gaseous TiCl4(AsH3), name: (arsine)tetrachlorotitanium
functional: ωB97X-D3(BJ)
minimum Ti–Cl distance between central atom and ligand: 2.186 Å
max. central atom-ligand distance d(Ti-Cl): 2.200 Å
distance between Ti and As: 2.720 Å
minimum As-Ti-Cl angle: 81 deg
widest angle at titanium between Ti–As and Ti–Cl bonds: 180 deg
Cl-Ti-Cl bond angle (min.): 99 deg

gaseous TiCl3(NC4H8), NC4H8: pyrrolidino
functional: PBE0-D3(BJ)
closest Ti-Cl separation between the central atom and its ligands: 2.192 Å
largest Ti-Cl separation between central Ti and a ligand Cl: 2.208 Å
d_Ti-N (central atom-ligand bond): 1.820 Å
IAO partial charge of the central Ti atom: 1.23 e
net atomic charge of the central titanium atom by Bader partitioning: 2.06 e

gaseous TiCl4(NH3)⁻, doublet, anion of: amminetetrachlorotitanium
functional: ωB97X-D3(BJ)
minimum Ti–Cl distance between central atom and ligand: 2.320 Å
max. central atom-ligand distance d(Ti-Cl): 2.333 Å
distance between Ti and N: 2.278 Å
Cl-Ti-Cl bond angle (min.): 96 deg
widest angle at titanium between two Ti–Cl bonds: 121 deg
minimum Cl-Ti-N angle: 81 deg

gaseous TiCl3(hfac), hfac: hexafluoroacetylacetonato
functional: PBE0-D3(BJ)
closest Ti-Cl separation between the central atom and its ligands: 2.181 Å
largest Ti-Cl separation between central Ti and a ligand Cl: 2.196 Å
closest Ti-O separation between the central atom and its ligands: 1.946 Å
largest Ti-O separation between central Ti and a ligand O: 2.076 Å
IAO partial charge of the central Ti atom: 1.30 e
net atomic charge of the central titanium atom by Bader partitioning: 2.18 e

gaseous TiCl3(acac), name: (acetylacetonato)trichlorotitanium
functional: ωB97X-D3(BJ)
minimum Ti–Cl distance between central atom and ligand: 2.194 Å
max. central atom-ligand distance d(Ti-Cl): 2.216 Å
minimum Ti–O distance between central atom and ligand: 1.897 Å
max. central atom-ligand distance d(Ti-O): 2.032 Å
Cl-Ti-Cl bond angle (min.): 97 deg
widest angle at titanium between two Ti–Cl bonds: 117 deg